Calculated properties

ωB97M-V//ωB97X-D3(BJ) run on dissociative electron capture by gaseous HfFCl to give HfF + Cl⁻ (remark: not checked against measurements) finished: thermodynamic threshold energy at 0 K = 1.43 eV
ωB97M-V//ωB97X-D3(BJ) run on the gas-phase dissociative electron attachment e⁻ + Ru(CO)3(PF3) → Ru(CO)2(PF3)⁻ + CO (remark: not checked against measurements) finished: thermodynamic threshold energy at 0 K = -0.22 eV
B2GP-PLYP-D3(BJ)//ωB97X-D3(BJ) run on gas-phase DEA pathway from Si(CF3)4 to the fragment anion CF3⁻ and its neutral counterpart Si(CF3)3 (remark: not checked against measurements) finished: thermodynamic threshold energy at 0 K = 1.80 eV
r2SCAN-D4//ωB97X-D3(BJ) run on H⁻ + WO⁺ ion-pair channel of gas-phase W(O)H under electron impact (remark: not checked against measurements) finished: thermodynamic threshold energy at 0 K = 10.00 eV
CCSD(T)//ωB97X-D3(BJ) run on dissociative electron capture by gaseous RhCl2(NH2) to give RhCl(NH2) + Cl⁻ (remark: not checked against measurements; some of this molecule's thresholds have a large triples correction; a ground state's spin is unsure) finished: thermodynamic threshold energy at 0 K = -0.59 eV
ωB97M-V//ωB97X-D3(BJ) run on gas-phase dissociative ionization e⁻ + InMe2(SH) → InMe(SH) + CH3⁺ + 2 e⁻ (remark: not checked against measurements) finished: thermodynamic threshold energy at 0 K = 12.45 eV
ωB97M-V//ωB97X-D3(BJ) run on Cl⁻ + CoCl(AsH3)⁺ ion-pair channel of gas-phase CoCl2(AsH3) under electron impact (remark: not checked against measurements) finished: thermodynamic threshold energy at 0 K = 7.56 eV
r2SCAN-D4//ωB97X-D3(BJ) run on dissociative electron capture by gaseous IrO2F to give IrO2 + F⁻ (remark: not checked against measurements) finished: thermodynamic threshold energy at 0 K = 1.14 eV
B2GP-PLYP-D3(BJ)//ωB97X-D3(BJ) run on H⁻ + YH(OH)⁺ ion-pair channel of gas-phase YH2(OH) under electron impact (remark: not checked against measurements) finished: thermodynamic threshold energy at 0 K = 8.29 eV
PBE0-D3(BJ)//ωB97X-D3(BJ) run on dissociative electron capture by gaseous ZrCl(OH)3 to give Zr(OH)3 + Cl⁻ (remark: not checked against measurements) finished: thermodynamic threshold energy at 0 K = 1.57 eV
ωB97M-V//ωB97X-D3(BJ) run on gas-phase ion-pair formation e⁻ + C5F12 → n-C4F9⁻ + CF3⁺ + e⁻, parent molecule: perfluoropentane (remark: not checked against measurements) finished: thermodynamic threshold energy at 0 K = 10.70 eV
ωB97M-V//ωB97X-D3(BJ) run on gas-phase dissociative electron attachment e⁻ + Bi(NMe2) → Bi⁻ + NMe2 (remark: not checked against measurements; a ground state's spin is unsure) finished: thermodynamic threshold energy at 0 K = 0.42 eV
B2GP-PLYP-D3(BJ)//ωB97X-D3(BJ) run on the gas-phase ion-pair formation e⁻ + SnF2(NH2)2 → SnF(NH2)2⁺ + F⁻ + e⁻ (remark: not checked against measurements) finished: thermodynamic threshold energy at 0 K = 9.05 eV
r2SCAN-D4//ωB97X-D3(BJ) run on the gas-phase dissociative ionization e⁻ + RuEt → Ru⁺ + C2H5 + 2 e⁻ (remark: not checked against measurements; a species has a lower, rearranged form; an atom's spin-orbit lowering may be too small) finished: thermodynamic threshold energy at 0 K = 9.60 eV
ωB97M-V//ωB97X-D3(BJ) run on gas-phase dissociative ionization e⁻ + GaMe(NH2) → Ga(NH2) + CH3⁺ + 2 e⁻ (remark: not checked against measurements) finished: thermodynamic threshold energy at 0 K = 10.80 eV
PBE0-D3(BJ)//ωB97X-D3(BJ) run on gas-phase dissociative ionization e⁻ + GaH2Ph → GaHPh⁺ + H + 2 e⁻ (remark: not checked against measurements) finished: thermodynamic threshold energy at 0 K = 9.57 eV
ωB97M-V//ωB97X-D3(BJ) run on gas-phase dissociative electron attachment e⁻ + AgCl(CNMe) → AgCl + CNMe⁻ (as loosely held pieces), CNMe: methyl isocyanide (remark: not checked against measurements) finished: thermodynamic threshold energy at 0 K = 1.77 eV
B2GP-PLYP-D3(BJ)//ωB97X-D3(BJ) run on gas-phase dissociative electron attachment e⁻ + BMeEt → BEt + CH3⁻ (remark: not checked against measurements) finished: thermodynamic threshold energy at 0 K = 3.33 eV
PBE0-D3(BJ)//ωB97X-D3(BJ) run on reaction Mn(CO)4(g) + e⁻ → Mn(CO)3⁻(g) + CO(g) (remark: not checked against measurements; the double hybrid and the other functionals disagree; a ground state's spin is unsure) finished: thermodynamic threshold energy at 0 K = -0.07 eV
r2SCAN-D4//ωB97X-D3(BJ) run on gas-phase dissociative electron attachment e⁻ + Si(NHtBu) → Si⁻ + NHtBu (remark: not checked against measurements) finished: thermodynamic threshold energy at 0 K = 2.55 eV
ωB97M-V//ωB97X-D3(BJ) run on the gas-phase dissociative ionization e⁻ + SiMe(OH) → SiMe⁺ + OH + 2 e⁻ (remark: not checked against measurements) finished: thermodynamic threshold energy at 0 K = 12.08 eV
CCSD(T)//ωB97X-D3(BJ) run on Cl⁻ + GaCl(AsH3)⁺ ion-pair channel of gas-phase GaCl2(AsH3) under electron impact (remark: not checked against measurements) finished: thermodynamic threshold energy at 0 K = 7.12 eV
ωB97M-V//ωB97X-D3(BJ) run on dissociative electron capture by gaseous Mg(SiH3)Cl to give Mg(SiH3) + Cl⁻ (remark: not checked against measurements) finished: thermodynamic threshold energy at 0 K = 1.32 eV
ωB97M-V//ωB97X-D3(BJ) run on the gas-phase ion-pair formation e⁻ + Si(SiH3)3 → Si(SiH3)2⁻ + SiH3⁺ + e⁻ (remark: not checked against measurements) finished: thermodynamic threshold energy at 0 K = 8.56 eV
ωB97M-V//ωB97X-D3(BJ) run on gas-phase dissociative ionization e⁻ + SiPh → Si + Ph⁺ + 2 e⁻ (remark: not checked against measurements) finished: thermodynamic threshold energy at 0 K = 11.66 eV
r2SCAN-D4//ωB97X-D3(BJ) run on gas-phase dissociative electron attachment e⁻ + nBuNH2 → nBu + NH2⁻, parent molecule: butylamine (remark: not checked against measurements) finished: thermodynamic threshold energy at 0 K = 2.72 eV
CCSD(T)//ωB97X-D3(BJ) run on the gas-phase ion-pair formation e⁻ + SrBr → Sr⁺ + Br⁻ + e⁻ (remark: not checked against measurements) finished: thermodynamic threshold energy at 0 K = 5.97 eV
ωB97M-V//ωB97X-D3(BJ) run on Cl⁺ fragment ion production via e⁻ + CaCl2 → CaCl + Cl⁺ + 2e⁻ in the gas phase (remark: not checked against measurements) finished: thermodynamic threshold energy at 0 K = 18.01 eV
CCSD(T)//ωB97X-D3(BJ) run on dissociative electron capture by gaseous NiHI to give NiH + I⁻ (remark: not checked against measurements) finished: thermodynamic threshold energy at 0 K = -0.80 eV
ωB97M-V//ωB97X-D3(BJ) run on the gas-phase ion-pair formation e⁻ + Mg(allyl) → Mg⁺ + allyl⁻ + e⁻ (remark: not checked against measurements) finished: thermodynamic threshold energy at 0 K = 7.59 eV
PBE0-D3(BJ)//ωB97X-D3(BJ) run on gas-phase dissociative electron attachment e⁻ + i-C3F7OCH3 → CF3CF(O)CF3⁻ + CH3, parent molecule: heptafluoroisopropyl methyl ether (remark: not checked against measurements) finished: thermodynamic threshold energy at 0 K = -0.58 eV
PBE0-D3(BJ)//ωB97X-D3(BJ) run on gas-phase dissociative ionization e⁻ + PH2(iPr) → PH(iPr)⁺ (rearranged) + H + 2 e⁻ (remark: not checked against measurements) finished: thermodynamic threshold energy at 0 K = 11.03 eV